Simulation summary

| crystal | space group | system | theory | remark | result |
|---|---|---|---|---|---|
| (110)-oriented Nb2Mg2O7 surface | C2/m, #12 | 5.2 Å thick film | hybrid DFT (HSE06) | - | mean nearest-neighbour (NN) spacing 1.871 angstrom; distance between the top and bottom atomic planes of the slab 4.305 angstrom; shortest interatomic distance 1.832 angstrom |
| Cs2As3 | Fmmm, #69 | Pb_{As} (site 2 of 2), substituted fraction x = 1/18 | PBEsol+D3(BJ) | doubtful: it includes the strain energy of another functional's geometry | ΔE_sub 1.0 eV |
| CeSrN2 | R-3m, #166 | - | hybrid DFT (HSE06) | doubtful: it includes the strain energy of another functional's geometry | formation energy per atom -1.4 eV/atom |
| (111)-oriented Mg2Ca6O surface | Fm-3m, #225 | 5.8 Å thick film | DFT (r2SCAN) | doubtful | density of states within about 0.2 eV of the Fermi energy 0.940 states/eV per atom |
| Zr4NiGa | P4/mcc | - | DFT-PBEsol | - | density of states within about 0.4 eV of the Fermi energy 1.225 states/eV per atom; C11 172.7 GPa; C12 107.0 GPa; C13 92.48 GPa; C33 156.5 GPa; C44 23.77 GPa |
| Ir2Cr | - | (001)-oriented slab, thickness ≈ 8 Å, indexed as {0001} in the underlying hexagonal cell, Au substituted for the outermost Ir | DFT (r2SCAN) | - | density of states within about 0.2 eV of the Fermi energy 0.827 states/eV per atom; spin polarization near the Fermi level 43.03 %; largest atomic spin magnetic moment 3.373 Bohr magnetons |
| (010)-oriented VTi3C2N2 surface | C2/m, #12 | 6.0 Å thick film | DFT (LDA) | doubtful: the average over energy may be far from the value at the Fermi level itself, and can even change the other way | density of states within about 0.2 eV of the Fermi energy 0.488 states/eV per atom |
| Al3Ga4ZnCa2 | C222, #21 | - | DFT (r2SCAN) | - | density of states within about 0.4 eV of the Fermi energy 0.205 states/eV per atom |
| HfTa2V3C6 | P4mm | neutral V vacancy (site 1 of 3), 48-atom cell | DFT-PBEsol | - | density of states within about 0.4 eV of the Fermi energy 0.384 states/eV per atom |
| AuIr2Sc4 | R-3m, #166 | Cd_{Au}, substituted fraction x = 1/4 | DFT (r2SCAN) | - | cell length a 4.605 angstrom; cell parameter along the c axis 22.15 angstrom; mean distance between the dopant and its 14 nearest neighbours 3.033 angstrom; ΔV/V (per-atom volumes) 0.699 % |
| Sn2Ba3O7 | P2/m, #10 | Na_{Ba} (8-fold site), substituted fraction x = 1/6 | PBEsol+D3(BJ) | - | total magnetic moment per cell 0.997 Bohr magnetons; largest atomic spin magnetic moment 0.198 Bohr magnetons |
| (110)-oriented Be2SeTe surface | I-42d, #122 | 11.4 Å thick film | hybrid DFT (HSE06) | - | theoretical band gap 2.8 eV |
| Rh3Ti5 | P4/mmm, #123 | Hf_{Ti} (site 1 of 3), substituted fraction x = 1/20 | DFT (r2SCAN) | - | ΔE_sub 0.1 eV |
| Sn4MnSe5 | I4, #79 | - | DFT (r2SCAN) | - | harmonic mean of the directional hole effective masses 0.252 m0; largest atomic spin magnetic moment 4.422 Bohr magnetons |
| Sc2AsSb | P4/mmm | Bi substituting for As, 1 in 8 | DFT-PBEsol | - | density of states within about 0.4 eV of the Fermi energy 0.199 states/eV per atom |
| Mo2Ti4Si5 | C2/c, #15 | Ga_{Si} (next to 4 Mo, 2 Si and 4 Ti), substituted fraction x = 1/20 | DFT (r2SCAN) | - | cell length a 9.220 angstrom; length of lattice vector b 16.50 angstrom; cell parameter along the c axis 5.022 angstrom; mean distance between the dopant and its 10 nearest neighbours 2.691 angstrom; ΔV/V (per-atom volumes) 0.427 % |
| Au2Cu3 | I4/mmm | - | PET-OMat-S (machine-learned potential) | - | formation energy per atom 0.0 eV/atom |
| (110)-oriented Ru5GeSi4 surface | P4/mmm, #123 | 8.3 Å thick film | DFT-PBEsol | - | density of states within about 0.2 eV of the Fermi energy 0.450 states/eV per atom |
| (101)-oriented Ga2InTe4 surface | I-42m, #121 | 10.9 Å thick film | DFT-PBEsol | - | VBM depth below vacuum 4.9 eV |
| AgPd12Y3 | P4/mmm, #123 | - | hybrid DFT (HSE06) | - | density of states within about 0.4 eV of the Fermi energy 0.400 states/eV per atom |
| AlAu4Ag4 | Cm, #8 | - | DFT (LDA) | - | density of states within about 0.4 eV of the Fermi energy 0.289 states/eV per atom |
| Ga5InTe4S2 | Cm, #8 | 2D form, 1-layer | rVV10 | - | harmonic mean of the directional hole effective masses 0.307 m0 |
| (100)-oriented Cu3Ag2 surface | P4/nmm, #129 | 11.5 Å thick film | DFT (r2SCAN) | - | WF 4.2 eV |
| (101)-oriented Ni4LaSi2 surface | I4/mcm, #140 | 10.3 Å thick film | hybrid DFT (HSE06) | - | WF 3.2 eV |
| AgIrMoW | Pmm2, #25 | - | DFT-PBEsol | - | θD from the mean sound velocity 358.2 K |
| Pt4SeS7 | Pm, #6 | - | HSE06+D3 | - | alloy formation enthalpy from the R-3m parent compounds PtS2 and PtSe2 3.946 meV/atom |
| (001)-oriented YCa3 surface | P4/nmm, #129 | 21.5 Å thick film | r2SCAN+SOC | - | WF 2.8 eV |
| AlCuTi4 | P4/mmm, #123 | Cu_{Ti} (q = 0) (next to 4 Al and 8 Ti), cell size N_atoms = 24 | DFT-PBEsol | doubtful: the average over energy may be far from the value at the Fermi level itself, and can even change the other way | density of states within about 0.4 eV of the Fermi energy 0.991 states/eV per atom |
| Al6PtLa2Si4 | R-3m, #166 | - | DFT-PBEsol | - | lowest optical-branch frequency at the BZ center (negative for an imaginary mode) 53.53 cm⁻¹ |
| hcp Fe | P63/mmc | - | PBEsol+DMFT | - | maximum long-time d-shell magnetic moment in the paramagnetic phase 0.310 Bohr magnetons; largest equal-time local magnetic moment of any d shell 1.850 Bohr magnetons |
| CuPdPt2Sc4 | R-3m, #166 | - | DFT-PBEsol | - | density of states within about 0.4 eV of the Fermi energy 0.668 states/eV per atom |
| Al2Cu4Sr3 | C2/m, #12 | - | HISS | - | density of states within about 0.2 eV of the Fermi energy 0.391 states/eV per atom |